## Ca4Pt3Ag [R-3m, no. 166], point defect Ca_Ag[0], supercell size: 32 atoms
HSE06 hybrid DFT results
mean density of states in a window of roughly ±0.4 eV centred on EF: 0.278 states/eV per atom

## YbRu2Ge2 [I4/mmm, no. 139], point defect Ge_Ru[0], supercell size: 25 atoms
HSE12s results
mean density of states in a window of roughly ±0.4 eV centred on EF: 0.359 states/eV per atom

## LaTiAlGe2 [I-4m2, no. 119], point defect Al_La[0], supercell size: 25 atoms
HSEsol results
mean density of states in a window of roughly ±0.4 eV centred on EF: 0.480 states/eV per atom

## Y2AuZn7 [C222], In substituting for Zn (site 2 of 5), 1 in 21
HISS results
mean density of states in a window of roughly ±0.4 eV centred on EF: 0.406 states/eV per atom

## Ag6SnSb [P4/mmm, no. 123], point defect V_Sb[0], supercell size: 32 atoms
r2SCAN meta-GGA results
mean density of states in a window of roughly ±0.4 eV centred on EF: 0.283 states/eV per atom

## Ni4AgIn [F-43m], Au substituting for Ni, 1 in 16
BEEF-vdW results
remark: not the ground state; doubtful
mean density of states in a window of roughly ±0.4 eV centred on EF: 0.992 states/eV per atom

## Ta6WMo [I4/mmm], neutral Mo vacancy, 32-atom cell
DFT (PBEsol) results
mean density of states in a window of roughly ±0.4 eV centred on EF: 1.050 states/eV per atom

## ordered Ba0.75Sr0.25TaIr [I4mm, no. 107]
r2SCAN-L results
mean density of states in a window of roughly ±0.4 eV centred on EF: 0.847 states/eV per atom

## TaGeTe4, Bi substituting for Ge in a sheet, 1 in 6
DFT-LDA results
remark: doubtful: the cells may differ in a second way, such as a distortion that only some of them made, so their differences needn't come from the stated change
mean density of states in a window of roughly ±0.4 eV centred on EF: 0.343 states/eV per atom

## Zr3In [P63/mmc], Tl substituting for In (site 2 of 2), 1 in 8
r2SCAN+SOC results
mean density of states in a window of roughly ±0.4 eV centred on EF: 0.892 states/eV per atom

## La2Au3Cu [Pmm2], neutral La-on-Au antisite (next to 3 Au), 24-atom cell
HSE06 hybrid DFT results
mean density of states in a window of roughly ±0.4 eV centred on EF: 0.598 states/eV per atom

## Ca3LaAl8 [R3m], neutral Al vacancy (site 4 of 4), 48-atom cell
r2SCAN-L results
mean density of states in a window of roughly ±0.4 eV centred on EF: 0.513 states/eV per atom

## CaPd12 [P6/mmm, no. 191], point defect Cd_Pd (15-fold site), dopant: Cd, 8.33%
HSE06 hybrid DFT results
remark: doubtful
mean density of states in a window of roughly ±0.4 eV centred on EF: 0.715 states/eV per atom

## MgScAu4Al2 [R-3m, no. 166], point defect V_Au[0] (next to 4 Al, 6 Au, 3 Mg and 1 Sc), supercell size: 32 atoms
mTASK results
mean density of states in a window of roughly ±0.4 eV centred on EF: 0.358 states/eV per atom

## MoN [P6_3/mmc, no. 194], point defect V_Mo[0] (site 1 of 2), supercell size: 32 atoms
r2SCAN meta-GGA results
mean density of states in a window of roughly ±0.4 eV centred on EF: 0.351 states/eV per atom

## orthorhombic MnNiGe [Pnma], neutral Ni vacancy, 24-atom cell
HSE06 hybrid DFT results
mean density of states in a window of roughly ±0.4 eV centred on EF: 0.347 states/eV per atom
spin polarisation in the vicinity of the Fermi level: -8.97 %
cell spin magnetic moment: 29.23 Bohr magnetons
largest local magnetic moment (spin contribution): 4.103 Bohr magnetons

## Ni3N [P6322]
HSE06 hybrid DFT results
mean density of states in a window of roughly ±0.4 eV centred on EF: 0.375 states/eV per atom

## VRu2Si [P4/mmm, no. 123], point defect Mo_V, 1/8 substitution
r2SCAN+rVV10 results
remark: doubtful
mean density of states in a window of roughly ±0.4 eV centred on EF: 0.670 states/eV per atom
spin polarisation in the vicinity of the Fermi level: 62.60 %

## Y3AsTe2 [P-3m1], neutral As vacancy, 54-atom cell
r2SCAN meta-GGA results
mean density of states in a window of roughly ±0.4 eV centred on EF: 0.483 states/eV per atom

## PuSe [Fm-3m], W substituting for Pu, 1 in 16
vdW-DF2 results
mean density of states in a window of roughly ±0.4 eV centred on EF: 2.445 states/eV per atom
spin polarisation in the vicinity of the Fermi level: 87.04 %
cell spin magnetic moment: 84.23 Bohr magnetons
largest local magnetic moment (spin contribution): 5.482 Bohr magnetons

## BaPr2CuO5 [P4/mbm, no. 127], point defect F_O (4-fold site), 1/20 substitution
r2SCAN meta-GGA results
mean density of states in a window of roughly ±0.4 eV centred on EF: 0.340 states/eV per atom
spin polarisation in the vicinity of the Fermi level: 99.63 %
cell spin magnetic moment: 13 Bohr magnetons
largest local magnetic moment (spin contribution): 1.753 Bohr magnetons

## MgLaCu2Si2 [C2/m], Ag substituting for Cu, 1 in 8
HSE06 hybrid DFT results
mean density of states in a window of roughly ±0.4 eV centred on EF: 0.298 states/eV per atom

## HfCoAl2 [P4/mmm, no. 123], point defect Ti_Hf, 1/8 substitution
r2SCAN+rVV10 results
mean density of states in a window of roughly ±0.4 eV centred on EF: 0.492 states/eV per atom
spin polarisation in the vicinity of the Fermi level: -12.47 %
largest local magnetic moment (spin contribution): 0.846 Bohr magnetons

## Ca2PtAu [P4/mmm, no. 123], point defect In_Au, 1/8 substitution
HSE12s results
mean density of states in a window of roughly ±0.4 eV centred on EF: 0.355 states/eV per atom